Calculated properties

amorphous oxide with a metal composition of In:Ga:Zn = 1:4:1, O atom (bonded to 1 In and 2 Ga at 1.84 to 2.19 Å), sample 4, generated by quenching, no defect introduced; r2SCAN with semicore states (remark: such values missed their lab check; a learned potential made the glass); ¹⁷O quadrupole coupling constant (C_Q) 4.82 MHz
amorphous oxide with a metal composition of In:Ga:Zn = 2:3:1, O atom (bonded to 1 In, 1 Ga and 1 Zn; 3.12 Å from the defect) at an O vacancy (charge 0; the missing O was bonded to 1 In and 2 Ga; nearest metals Ga at 1.6 Å, In at 1.7 Å, Ga at 2.8 Å, Ga at 3.2 Å and Ga at 3.6 Å); HSE06 on r2SCAN geometries (remark: such values missed their lab check; a learned potential made the glass; includes a lasting rearrangement of the glass); ¹⁷O quadrupole coupling constant (C_Q) 5.36 MHz
amorphous indium-zinc oxide (1:5 In:Zn), O atom (bonded to 4 Zn; 3.36 Å from the defect) at an O vacancy with one H 4.0 Å away (charge -1; as H on metal; the missing O was bonded to 4 Zn; the metals nearest to the vacant site are In at 1.9 Å, Zn at 2.0 Å, Zn at 2.0 Å, Zn at 2.0 Å and In at 3.2 Å); LAK on r2SCAN geometries (remark: such values missed their lab check; a learned potential made the glass; it may ionize in a larger cell; metals trap two of the electrons, and in HSE06 such forms are almost never as stable as charge +1); ¹⁷O quadrupole coupling constant (C_Q) -2.00 MHz
amorphous oxide with a metal composition of In:Ga:Zn = 3:1:1, O atom (bonded to 3 In; 3.32 Å from the defect) at interstitial H (charge -1; as a hydroxyl; nearest metals In at 2.3 Å, Zn at 2.3 Å, Zn at 2.6 Å, In at 2.7 Å and In at 2.8 Å); HSE06 on r2SCAN geometries (remark: such values missed their lab check; a learned potential made the glass; it may ionize in a larger cell; metals trap two of the electrons, and in HSE06 such forms are almost never as stable as charge +1); ¹⁷O quadrupole coupling constant (C_Q) 5.18 MHz
a-InGaZnO4 (low density, 5.24 g/cc), O atom (bonded to 3 In; 3.69 Å from the defect) at interstitial H (charge +1; as a hydroxyl; nearest metals Zn at 2.5 Å, In at 2.7 Å, Zn at 3.0 Å, Zn at 3.1 Å and Ga at 3.4 Å); HSE06 on r2SCAN geometries (remark: such values missed their lab check; a learned potential made the glass; includes a lasting rearrangement of the glass); ¹⁷O quadrupole coupling constant (C_Q) 6.41 MHz
amorphous oxide with a metal composition of In:Ga:Zn = 2:1:3, O atom (bonded to 1 In, 1 Ga and 2 Zn; 2.24 Å from the defect) at interstitial H (charge -1; as H on metal; nearest metals Zn at 1.6 Å, In at 1.9 Å, Zn at 2.4 Å, Zn at 2.5 Å and Ga at 2.9 Å); HSE06 on r2SCAN geometries (remark: such values missed their lab check; a learned potential made the glass; usually not the lowest form at this charge); ¹⁷O quadrupole coupling constant (C_Q) 1.40 MHz
amorphous Ga-Zn oxide (Ga:Zn = 5:1), O atom (bonded to 3 Ga; 2.57 Å from the defect) at two interstitial H from a split H2 (charge 0; as one H on metal and a hydroxyl; the metals nearest to either H are Ga at 1.6 Å, Ga at 2.4 Å, Ga at 2.5 Å, Zn at 2.8 Å and Ga at 3.0 Å); LAK on r2SCAN geometries (remark: such values missed their lab check; a learned potential made the glass); ¹⁷O quadrupole coupling constant (C_Q) 3.90 MHz
amorphous indium-zinc oxide (5:1 In:Zn), O atom (bonded to 3 In; 3.46 Å from the defect) at an O vacancy holding two H (charge 0; as two H on metals; the missing O was bonded to 3 In; nearest metals In at 2.0 Å, In at 2.1 Å, In at 2.2 Å, In at 3.3 Å and Zn at 3.3 Å); HSE06 on r2SCAN geometries (remark: such values missed their lab check; a learned potential made the glass); ¹⁷O quadrupole coupling constant (C_Q) 3.83 MHz